compound, space group, system, method, formation enthalpy [eV/atom], experiment
Hf1 Rh2 Sn2, I4/mmm, -, DFT (r2SCAN), -0.5, -
Ge1 O4 Sn1, I41md, -, DFT (r2SCAN), -1.8, -
Ac3 P2 S1, Immm, -, DFT (r2SCAN), -2.0, -
Rh1 Si1 Sr1, P4/nmm, -, DFT (r2SCAN), -0.8, -
PtC4O2N2H10Cl2, P-1, -, r2SCAN+rVV10, -0.5, -
zinc-blende AlP, -, spin-restricted, r2SCAN+rVV10, -0.7, "AlP (F-43m): formation enthalpy -166.5 kJ/mol (single crystal, 298 K)"
Li3BiBr6, C2, -, DFT (r2SCAN), -1.4, -
K1 P2 Sb1 Se6, P21, -, r2SCAN+rVV10, -0.4, -
Fe1 O48 Si23, C2, -, DFT (r2SCAN), -2.9, -
La2ZrSe5, Pnma, -, r2SCAN+rVV10, -2.1, -
B1 Ca3 O3 Sb1, P63/mmc, -, hybrid DFT (HSE06), -2.5, -
Al7 O48 W1 Y24, P1, -, DFT (r2SCAN), -3.7, -